Simulation summary

Crystal	Space group	System	Method	Remark	Result
bare ruthenium(0001)	-	benzotriazole adsorbed, 1.01 nm² supercell	transition-state theory on optB88-vdW//r2SCAN+rVV10	not checked against measurements	molecular desorption activation energy from the local Arrhenius slope at 250 °C 2.49 eV; lg(k_des/s⁻¹), molecular desorption, T = 150 °C -10.3; lg(k_des/s⁻¹), molecular desorption, T = 250 °C -4.6; lg(k_des/s⁻¹), molecular desorption, T = 350 °C -0.8; lg(k_des/s⁻¹), molecular desorption, T = 450 °C 2.0
Pca2_1 HfO₂ (001) slab in vacuum (6 cation layers)	-	c as polar axis, both surfaces NH-substituted (2 NH for 2 O per 26 Å² on each), P+ and P− faces as cut	r2SCAN+rVV10	not checked against measurements; the film left that phase as it relaxed, and what it became depends on the search	bulk-referenced out-of-plane strain between cation planes 1 and 2 (labeled from the face with positive bound polarization charge) -0.9 %; bulk-referenced out-of-plane strain between cation planes 2 and 3 (labeled from the face with positive bound polarization charge) 3.6 %; bulk-referenced out-of-plane strain between cation planes 3 and 4 (labeled from the face with positive bound polarization charge) 3.4 %; bulk-referenced out-of-plane strain between cation planes 4 and 5 (labeled from the face with positive bound polarization charge) 3.6 %; bulk-referenced out-of-plane strain between cation planes 5 and 6 (labeled from the face with positive bound polarization charge) -0.9 %
amorphous GaZnO_x (Ga/Zn = 5/1)	-	Ga atom (bonded to 4 O; to 5 O without the defect; 2.18 Å from the defect) at an O vacancy (charge 0; the missing O was bonded to 3 Ga; nearest metals Ga at 1.5 Å, Ga at 1.6 Å, Ga at 2.2 Å, Ga at 3.4 Å and Ga at 3.7 Å)	r²SCAN	such values missed their lab check; a learned potential made the glass	gallium-71 quadrupolar coupling C_Q 22.3 MHz; quadrupolar asymmetry parameter η_Q 0.72
unsupported (010) nanosheet comprising 6 cationic layers of m-Hf₀.₅Zr₀.₅O₂ (P21/c)	-	layered Hf/Zr ordering, 1 adsorbed HF per face, 27 Å² surface cell	one-shot HSE06 on r2SCAN+rVV10 orbitals and geometries	this method missed its lab check; sensitive to the arrangement of H; the k-mesh can miss a band edge	depth of the bulk valence band maximum below the average of the two surface vacuum levels 8.57 eV
gaseous Si(OH)(OEt)2	-	name: diethoxo(hydroxo)silicon	ωB97M-V without VV10//ωB97X-D3(BJ)	not checked against measurements	electronic contribution to the mean static polarizability 13.8 Å³
electron-induced cleavage of a free TaF₅(CO) molecule into neutral TaF₅, the CO⁺ fragment ion and 2 outgoing electrons	-	-	r2SCAN-D4//ωB97X-D3(BJ)	not checked against measurements	0 K thermochemical threshold energy 14.24 eV
SiO₂/Si₀.₇₅Ge₀.₂₅(001) strained to Si	-	O atom (bonded to 2 Si at 1.61 Å with an angle of 158°; 3.4 Å from the defect's centre; 2.2 Å into the amorphous SiO2 from the interface) at interstitial H (charge +1; 4.5 Å into the amorphous SiO2 from the interface) in a stack	HSE06	one small model of the interface; the alloy is an ordered stand-in	ground-state intrinsic atomic orbital (IAO) charge on the oxygen atom -0.92 e
unsupported 5-cation-layer ZrO₂ (101) slab cleaved from the tetragonal P42/nmc phase	-	orientation given for a 3.6 × 3.6 × 5.2 Å bulk cell, 1×2 slab cell, adsorbate-free	one-shot HSE06 on r2SCAN+rVV10 orbitals and geometries	not checked against measurements; the k-mesh can miss a band edge	IP (average of both sides) 8.06 eV; average electron affinity (EA) of the top and bottom surfaces 2.38 eV; computed band gap (counting any surface states) 5.69 eV
gas-phase reaction Hf(MeCp)2(CH3)2 + B(OH)(OSiH3)2 → Hf(OB(OSiH3)2)(MeCp)2(CH3) + CH4	-	second reactant: a molecular model of boron's hydroxyl; surface modeled: silica	r2SCAN-D4//ωB97X-D3(BJ)	not checked against measurements	ΔH‡ (298 K, singlet path, vs. separated reactants) 14.0 kJ mol⁻¹
α-cristobalite SiO₂(101) slab terminated by 4.9 single Si–OH groups per nm² of surface	-	etch step (*O)2GeF2 + HCl(g) → (*O)GeClF2 + *OH (HCl breaking the Ge-O back bond; once the site has reacted with 1 HF; Ge in place of the reacting Si atom), 1.63 nm² surface cell	RPBE//r2SCAN+rVV10	r2SCAN+rVV10 missed its lab check on barriers	activation energy E_a with respect to the adsorbed reactant state 1.31 eV; transition state energy E_TS referenced to the free reactants 1.22 eV; reverse activation barrier 1.62 eV
InGaZnO4	P2/m	Fe migration by the interstitial mechanism, with its cations ordered, path: the lowest for long-range travel along one line, charge +2	PBEsol	not checked against measurements	diffusion barrier 0.75 eV
otherwise clean Ge(001)-(2×1) surface	-	reaction BCl2* → BCl* + Cl* (decomposition of an adsorbed fragment; the group's Cl moves to a surface Ge atom that is two bonds from its site, and its B atom bonds to a surface Ge atom that is two bonds from its site) at the two atoms of one dimer (Ge-BCl2 and Ge-Cl), 2.56 nm² surface cell	r2SCAN+rVV10	not checked against measurements	energy change of the reaction 0.64 eV; best-site reaction energy to the product, among the sites sampled 0.31 eV
L12 TiRh₃	-	-	PBEsol	not checked against measurements	total EPC strength λ 0.385; transport lambda from the Eliashberg transport spectral function, 2∫α²_trF(ω)/ω dω 0.391; ω_ln (log-averaged phonon frequency) 21.2 meV
Si–O bond cleavage in Si(OH)F₂-OSiH₃ (SiO₂ cluster model) by two HF molecules in aqueous solution	-	1 M pre-complexed etchant, +3 explicit H2O, associative route	PBE0-D3(BJ)/SMD//B3LYP-D4	this method missed its lab check; a structure keeps a stray imaginary mode	Gibbs energy ΔG at 25 °C of the third intermediate (an adduct) referenced to infinitely separated reactants 16.5 kJ mol⁻¹
hexagonal La2O3	P-3m1	interstitial W, in the lowest form on its migration path	PBEsol	not checked against measurements	relaxation volume (charge state +2, electron reservoir at the VBM) 8.5 Å³; relaxation volume ΔV_rel of the +2 charge state, Fermi energy at the conduction band edge 9.2 Å³
gaseous Ge(SH)2	-	name: bis(sulfanyl)germanium	ωB97M-V//ωB97X-D3(BJ)	-	germanium 4p content of the orbital containing the added electron in the relaxed negative ion 83 %; sulfur 3p content of the orbital containing the added electron in the relaxed negative ion 10 %; RMS radius of the excess-electron orbital in the relaxed anion 2.0 Å
ZnO	-	Al_{Zn}-N_{O}, charge 0, Cs symmetry, local vibrational mode: the 7th highest of 9, in a phonon gap	r²SCAN	-	lower of the kinetic energy distribution (KED) fractions for the 2 zinc atoms 1.94 Å from the defect's nitrogen 0.07; fractional contribution to the mode's kinetic energy from the 3rd largest contributor of 3 oxygen atoms 1.81 Å from the defect's aluminum 0.06; tilt of the defect Al atom's oscillation direction away from the c-axis 72 degrees
bare copper(111)	-	bis(ethylcyclopentadienyl)ruthenium adsorbed on a full inhibitor layer of butylphosphonic acid (bound by BuPO3H2 → PC4H10O3* + ½ H2; 5.4 per nm²), less one molecule per cell,, lateral cell area 1.48 nm², under 10 Pa of gas	transition-state theory on rev-vdW-DF2//r2SCAN+rVV10	not checked against measurements; the reference layer relaxed to a lower form; with estimated vibrations	log10 θ_eq of the intact molecule at 250 °C, neglecting reactions -11.0
RuAl	Pm3̄m	copper atoms randomly occupying ruthenium lattice sites, c = 11.8/100 per lattice site, or 24% relative to Ru sites only	PBEsol	-	root mean square deviation (RMSD) of atomic positions from the lattice sites 0.07 Å; largest principal strain against the perfect crystal at equal volume (in any cell, uncertain by up to 2 points) 0.5 %
CH3CH2SH on clean Mo(110)	-	undissociated, 0.89 molecules/nm²	r2SCAN+rVV10	at best metastable, as a reacted form is lower in r2SCAN+rVV10	Q_Bader(adsorbate), net -0.21 e; ΔΦ_ads -0.91 eV
Br in place of one Co atom 3.0 Å below the Co/Si-terminated CoSi(100) surface	-	-	RPBE on rescaled rev-vdW-DF2 geometries	the same calculation in rev-vdW-DF2 missed its lab check on pure metals; the clean slab may be magnetic; metastable, as a structure with a displaced host atom lies over 1 eV lower	ΔE_sub for μ(Br) = E(HBr gas) − ½ E(H₂ gas) and μ(Co) = E(FM solid Co) 6.55 eV
gaseous BMe2(SiCl3)	-	name: dimethyl(trichlorosilyl)borane	ωB97M-V//ωB97X-D3(BJ)	-	Cl 3p component of the MO emptied upon vertical ionization 34 %; B 2p component of the MO emptied upon vertical ionization 24 %; C 2p component of the MO emptied upon vertical ionization 14 %; Si 3p component of the MO emptied upon vertical ionization 10 %; H 1s component of the MO emptied upon vertical ionization 8 %; Si 3s component of the MO emptied upon vertical ionization 4 %
aqueous cleavage of the Si-O bond of C8H24O4Si4 (SMILES C[Si]1(C)O[Si](C)(C)O[Si:1](C)(C)[O:2][Si](C)(C)O1, between its mapped atoms) by OH⁻	-	extra explicit waters: 3, etchant: 1 M, mechanism: associative	ωB97M-V/SMD//B3LYP-D4	this method missed its lab check	electronic energy change on forming the reactant complex from the isolated reactants -43.1 kJ mol⁻¹; E_el(TS1, Si-O formation) − E_el(separated reactants) 2.4 kJ mol⁻¹; ΔE_elec of the intermediate (adduct) vs. separated reactants -16.7 kJ mol⁻¹; relative electronic energy of TS2 (Si-O scission, separated reactants as zero) 3.5 kJ mol⁻¹; E_elec(PC) rel. to isolated reactants -57.9 kJ mol⁻¹
unsupported 6-cation-layer HfO₂ (101) slab cleaved from the tetragonal P42/nmc phase	-	indexed on a 3.6 × 3.6 × 5.2 Å cell, 1×2 cell, bare, doped with 2 Al for Hf and 1 O vacancy per 89 Å² cell, dopants in the outermost cation layer	r2SCAN+rVV10	not checked against measurements	solution energy E_sol with respect to α-alumina and monoclinic HfO₂ 0.387 eV per Al; doping-induced change in the vacuum level difference (dopant-side surface minus opposite surface) -0.14 eV
TiSi₂O₆ glass	-	reaction Ti-O + H2O → Ti-OH + H-O of one molecule with one Ti-O bond, for cleavage of one typical Ti–O bond of length 1.81 Å, Ti center bound to 4 O, departing O bound to 1 Si and 1 Ti, Ti–O–Si angle 155°	rev-vdW-DF2 on r2SCAN+rVV10 geometries	barely checked against measurements; a learned potential made the glass; other bonds change too; probably about 0.2 eV too low, to judge by coupled cluster on molecules; the search is unsure in glasses with a metal; the attacked bond doesn't fully break	reaction barrier measured from the molecule's most stable state beside the bond 0.80 eV
single K atom on free-standing monolayer 1H-WS₂ with a V_WS6 vacancy complex (one W and its six S neighbours missing)	-	-	r2SCAN+rVV10	not checked against measurements; the empty opening is metastable; leaving the opening costs more	barrier to cross the sheet from its landing position 1.41 eV
aqueous conversion of [WOCl(OH)2(H2O)2] (distorted octahedral, doublet) to [WOCl(OH)2(H2O)] (square pyramidal, doublet)	-	equation balanced using liquid H2O	LC-ωPBE-D3(BJ)/SMD//B3LYP-D4 with no outer waters	not checked against measurements	standard free energy change ΔG° at 25 °C 5.9 kJ mol⁻¹
amorphous Al₂O₃ with 7.2 OH/nm²	-	reaction [C2H3O2]* + Ru(EtCp)2 → EtCp* + [C2H3O2]Ru(EtCp)* (Ru(EtCp)2 = bis(ethylcyclopentadienyl)ruthenium) at a full inhibitor layer of acetic acid (bound by AcOH + OH* → C2H3O2* + H2O; 5.4 per nm²), 1.11 nm² supercell	HSE06-D3(BJ)//r2SCAN+rVV10	not checked against measurements; crowded by its periodic images; from a constrained structure, not a true saddle; one patch of a glass that a learned potential made; the reference layer relaxed to a lower form; the slab has a lower form	reaction barrier from the adsorbed state 5.54 eV
free pair of neutral germanium and zirconium atoms	-	pair energy minus the sum of the isolated-atom energies, lowest state found	scalar-relativistic PBE0	not checked against measurements	E_int at R = 0.7 Å 609.3 eV; E_int at R = 0.8 Å 364.7 eV; E_int at R = 0.9 Å 229.9 eV; E_int at R = 1 Å 148.9 eV; E_int at R = 1.1 Å 97.24 eV; E_int at R = 1.2 Å 63.54 eV
B₄C	Cm	Wᵢ center	r2SCAN with HSE06 band edges	a lower state may be missing; a charge may not be stable; such peaks were too low in GaN	PL peak position for radiative electron capture by the +1 charge state 2.00 eV
gaseous TiF2Cl⁺	-	singlet, cation of: chlorodifluorotitanium	ωB97X-D3(BJ)	-	zero-point vibrational energy 0.175 eV
AlH(CH₃)₂ + SiHCl₃ → AlH(SiCl₃)(CH₃) + CH₄ (silylation, gas phase)	-	-	transition-state theory with Eckart tunneling on PBE0-D3(BJ)//ωB97X-D3(BJ)	not checked against measurements	log10 of the high-pressure-limit rate constant (cm³ molecule⁻¹ s⁻¹) at 100 °C -27.4; log10 of the high-pressure-limit rate constant (cm³ molecule⁻¹ s⁻¹) at 200 °C -24.8; log10 of the high-pressure-limit rate constant (cm³ molecule⁻¹ s⁻¹) at 300 °C -23.0; log10 of the high-pressure-limit rate constant (cm³ molecule⁻¹ s⁻¹) at 400 °C -21.7